| compound | symmetry | case | measured | theory | result |
|---|---|---|---|---|---|
| nickel oxyhydroxide | No. 31 | - | NiO(OH) (β): density = 4.68 g/cm³ | r2SCAN+U | calculated density 5.14 g/cm^3; DOS at the Fermi level 0.184 per eV per atom |
| CdCl2-type cadmium bromide | - | - | - | HSE06+D3 | cell volume per atom 28 Å³ per atom |
| KPt3P | P4/nmm | - | - | r2SCAN | E_form -0.4 eV/atom |
| B6Sn | No. 221 | NSP calculation | - | PBE | calculated band-gap energy 0.8 eV |
| yttrium disilicate | No. 92 | - | - | r2SCAN | E_form -3.5 eV/atom |
| O4SbTa | No. 15 | - | O4SbTa (stibiotantalite, Pna21): density = 7.53 g/cm³ (calculated from X-ray cell) | PBE | calculated density 7.18 g/cm^3; energy above the convex hull of competing phases -28 meV atom⁻¹; cohesive energy of the solid 6.10 eV/atom |
| TaFe2Ru | F-43m | - | - | r2SCAN | calculated band-gap energy 0.0 eV |
| GdFeB4 | Cmmm | - | - | r2SCAN | calculated band-gap energy 0.0 eV |